First-principles data

Ni₃RuV₄Zr₄ (space group Amm2) | r2SCAN | ΔE_f -0.30 eV per atom
wurtzite magnesium sulphide (space group P6₃mc) | r2SCAN+rVV10 | ΔE_f -1.66 eV per atom [experimental value: MgS (Fm-3m): formation enthalpy -84.39 kcal/mol (298 K)]
Cu2Ga2TeSe3 (space group C2) | r2SCAN+rVV10 | ΔE_f -0.48 eV per atom
Ac₂Bi₉Sr (space group P4/mmm) | r2SCAN+rVV10 | ΔE_f -0.59 eV per atom